Computed values

| compound | space group | case | theory | remark | result |
|---|---|---|---|---|---|
| amorphous indium-zinc oxide (1:5 In:Zn) | - | Zn atom (neighbours O at 1.97, 1.97, 1.99 and 2.02 Å; nearest metal Zn at 2.89 Å; 3.48 Å from the defect) at an O vacancy (charge +2; the missing O was bonded to 4 Zn; nearest metals Zn at 1.9 Å, Zn at 2.0 Å, Zn at 2.1 Å, Zn at 2.5 Å and Zn at 2.9 Å) | r2SCAN ΔSCF | not checked against measurements; a learned potential made the glass; without the cell's charged background, about 0.2 eV higher per unit of positive charge | Zn 2p chemical shift in binding energy, referenced to the average of all Zn sites in the defect-free film -0.07 eV |
| amorphous-phase InGaZnO$_{4}$ | - | Zn atom (neighbours O at 1.97, 1.98, 2.05, 2.25 and 2.29 Å; nearest metal Ga at 2.92 Å), defect-free, quenched sample 4 | HSE06 ΔSCF on r2SCAN geometries | not checked against measurements; a learned potential made the glass | Zn 2p chemical shift in binding energy, referenced to the average of all Zn sites in the defect-free film 0.15 eV |
| In-Ga-Zn oxide (amorphous, 1:3:2 metal atomic ratio) | - | Zn atom (neighbours O at 2.02, 2.08, 2.19 and 2.40 Å; H at 1.58 Å; nearest metal Zn at 2.81 Å; 1.58 Å from the defect) at interstitial H (charge -1; as H on metal; nearest metals Zn at 1.6 Å, Ga at 2.2 Å, Zn at 2.7 Å, Ga at 2.9 Å and In at 3.0 Å) | LAK ΔSCF on r2SCAN geometries | not checked against measurements; a learned potential made the glass; usually not the lowest form at this charge; without the cell's charged background, about 0.2 eV higher per unit of positive charge | Zn 2p chemical shift in binding energy, referenced to the average of all Zn sites in the defect-free film -0.31 eV |
| In-Ga-Zn oxide (amorphous, 2:1:2 metal atomic ratio) | - | Zn atom (neighbours O at 1.93, 1.99 and 2.17 Å; H at 1.60 Å; nearest metal Ga at 2.82 Å; 1.6 Å from the defect) at an O vacancy holding one H (charge -1; as H on metal; the missing O was bonded to 2 In, 1 Ga and 1 Zn; nearest metals Zn at 1.9 Å, In at 2.0 Å, In at 2.5 Å, Ga at 2.6 Å and Zn at 3.2 Å) | HSE06 ΔSCF on r2SCAN geometries | not checked against measurements; a learned potential made the glass; metals trap two of the electrons, and in HSE06 such forms are almost never as stable as charge +1; without the cell's charged background, about 0.2 eV higher per unit of positive charge | Zn 2p chemical shift in binding energy, referenced to the average of all Zn sites in the defect-free film 0.54 eV |
| amorphous In-Ga-Zn oxide (In:Ga:Zn = 5:1:6) | - | Zn atom (neighbours O at 1.97, 1.98 and 1.98 Å; H at 1.59 Å; nearest metal Zn at 2.84 Å; 1.59 Å from the defect) at an O vacancy holding one H (charge -1; as H on metal; the missing O was bonded to 2 In and 2 Zn; nearest metals In at 1.6 Å, In at 1.9 Å, In at 2.5 Å, Zn at 2.5 Å and Zn at 2.8 Å) | r2SCAN ΔSCF | not checked against measurements; a learned potential made the glass; it may ionize in a larger cell; metals trap two of the electrons, and in HSE06 such forms are almost never as stable as charge +1; includes a lasting rearrangement of the glass; without the cell's charged background, about 0.2 eV higher per unit of positive charge | Zn 2p chemical shift in binding energy, referenced to the average of all Zn sites in the defect-free film -0.06 eV |
| In-Ga-Zn oxide (amorphous, 2:3:1 metal atomic ratio) | - | Zn atom (neighbours O at 1.90, 1.92, 1.96 and 2.09 Å; nearest metal Ga at 2.99 Å), defect-free, quenched sample 1 | HSE06 ΔSCF on r2SCAN geometries | not checked against measurements; a learned potential made the glass | Zn 2p chemical shift in binding energy, referenced to the average of all Zn sites in the defect-free film 0.14 eV |
| amorphous indium-zinc oxide (1:3 In:Zn) | - | Zn atom (neighbours O at 1.94, 1.98 and 2.04 Å; H at 1.72 Å; nearest metal Zn at 2.60 Å; 1.72 Å from the defect) at interstitial H (charge -1; as H on metal; nearest metals Zn at 1.7 Å, Zn at 1.8 Å, Zn at 2.5 Å, Zn at 2.6 Å and Zn at 3.0 Å) | HSE06 ΔSCF on r2SCAN geometries | not checked against measurements; a learned potential made the glass; usually not the lowest form at this charge; includes a lasting rearrangement of the glass; without the cell's charged background, about 0.2 eV higher per unit of positive charge | Zn 2p chemical shift in binding energy, referenced to the average of all Zn sites in the defect-free film 0.28 eV |
| wurtzite ZnO | P63mc | Ga on Zn's site, charge +1, atom: Zn with 4 O at 1.95 to 2.03 Å, 3.3 Å from the defect | HSE06 ΔSCF on r2SCAN geometries | such values missed their lab check, which had only other elements | Zn 2p core-level shift (CLS) referenced to the ideal bulk crystal 0.56 eV |
| amorphous indium-zinc oxide (1:1 In:Zn) | - | Zn atom (neighbours O at 1.93, 1.95 and 2.06 Å; H at 1.71 Å; nearest metal Zn at 2.97 Å; 1.71 Å from the defect) at an O vacancy holding one H (charge -1; as H on metal; the missing O was bonded to 1 In and 3 Zn; nearest metals Zn at 1.8 Å, Zn at 2.1 Å, In at 2.2 Å, Zn at 2.4 Å and Zn at 3.3 Å) | LAK ΔSCF on r2SCAN geometries | not checked against measurements; a learned potential made the glass; it may ionize in a larger cell; metals trap two of the electrons, and in HSE06 such forms are almost never as stable as charge +1; without the cell's charged background, about 0.2 eV higher per unit of positive charge | Zn 2p chemical shift in binding energy, referenced to the average of all Zn sites in the defect-free film 0.29 eV |
| amorphous In-Ga-Zn oxide (In:Ga:Zn = 4:2:3) | - | Zn atom (neighbours O at 1.97, 1.98, 2.00 and 2.16 Å; nearest metal Zn at 2.83 Å; 2.3 Å from the defect) at an O vacancy (charge +2; the missing O was bonded to 2 In and 2 Zn; nearest metals Zn at 2.3 Å, In at 2.5 Å, Zn at 2.6 Å, In at 3.1 Å and In at 3.3 Å) | r2SCAN ΔSCF | not checked against measurements; a learned potential made the glass; without the cell's charged background, about 0.2 eV higher per unit of positive charge | Zn 2p chemical shift in binding energy, referenced to the average of all Zn sites in the defect-free film 0.31 eV |
| In-Ga-Zn oxide (amorphous, 3:1:1 metal atomic ratio) | - | Zn atom (neighbours O at 1.98, 2.00, 2.02, 2.08 and 2.11 Å; nearest metal Ga at 2.79 Å), defect-free, quenched sample 2 | r2SCAN ΔSCF | not checked against measurements; a learned potential made the glass | Zn 2p chemical shift in binding energy, referenced to the average of all Zn sites in the defect-free film -0.18 eV |
| In-Ga-Zn oxide (amorphous, 2:2:1 metal atomic ratio) | - | Zn atom (neighbours O at 1.89, 1.92, 1.95 and 2.09 Å; nearest metal Ga at 2.91 Å; 2.39 Å from the defect) at interstitial H (charge +1; as a hydroxyl; nearest metals Zn at 2.4 Å, Zn at 2.6 Å, In at 2.7 Å, In at 2.7 Å and In at 2.8 Å) | r2SCAN ΔSCF | not checked against measurements; a learned potential made the glass; without the cell's charged background, about 0.2 eV higher per unit of positive charge | Zn 2p chemical shift in binding energy, referenced to the average of all Zn sites in the defect-free film 0.13 eV |
| a-SiO$_{2}$/a-InGaZnO$_{4}$ stack | - | Zn atom (bonded to 4 O at 1.90 to 2.05 Å; 2.4 Å from the defect's centre; 3.8 Å into the amorphous InGaZnO4 from the interface) at interstitial H (charge +1; 6.0 Å into the amorphous InGaZnO4 from the interface) in a stack | HSE06 ΔSCF | atoms' shifts narrowly missed their lab check; one small model of the interface | ΔE$_{B}$(Zn 2p) referenced to the average line position inside the a-InGaZnO$_{4}$ layer without the defect 0.42 eV |
| amorphous In-Ga-Zn oxide (In:Ga:Zn = 1:1:2) | - | Zn atom (with a share of the trapped electrons; neighbours O at 1.97, 2.01 and 2.11 Å; nearest metal Ga at 2.57 Å; 3.63 Å from the defect) at interstitial H (charge -1; as a hydroxyl; nearest metals Zn at 2.4 Å, Zn at 2.5 Å, In at 2.7 Å, Zn at 2.8 Å and Zn at 3.3 Å) | HSE06 ΔSCF on r2SCAN geometries | not checked against measurements; a learned potential made the glass; metals trap two of the electrons, and in HSE06 such forms are almost never as stable as charge +1; includes a lasting rearrangement of the glass; without the cell's charged background, about 0.2 eV higher per unit of positive charge | Zn 2p chemical shift in binding energy, referenced to the average of all Zn sites in the defect-free film 0.08 eV |
| amorphous Ga-Zn oxide (Ga:Zn = 1:1) | - | Zn atom (neighbours O at 1.99, 2.05, 2.06 and 2.21 Å; H at 1.72 Å; nearest metal Zn at 2.91 Å; 1.72 Å from the defect) at interstitial H (charge -1; as H on metal; nearest metals Zn at 1.7 Å, Zn at 1.8 Å, Ga at 2.5 Å, Zn at 3.1 Å and Ga at 3.3 Å) | r2SCAN ΔSCF | not checked against measurements; a learned potential made the glass; usually not the lowest form at this charge; without the cell's charged background, about 0.2 eV higher per unit of positive charge | Zn 2p chemical shift in binding energy, referenced to the average of all Zn sites in the defect-free film -0.52 eV |
| amorphous In-Ga-Zn oxide (In:Ga:Zn = 5:1:3) | - | Zn atom (neighbours O at 1.92, 1.95 and 1.98 Å; H at 1.74 Å; nearest metal In at 3.21 Å; 1.74 Å from the defect) at an O vacancy holding two H (charge 0; as two H on metals; the missing O was bonded to 3 In and 1 Zn; nearest metals In at 2.0 Å, In at 2.5 Å, Zn at 2.5 Å, In at 2.7 Å and In at 2.8 Å) | r2SCAN ΔSCF | not checked against measurements; a learned potential made the glass; includes a lasting rearrangement of the glass | Zn 2p chemical shift in binding energy, referenced to the average of all Zn sites in the defect-free film -0.04 eV |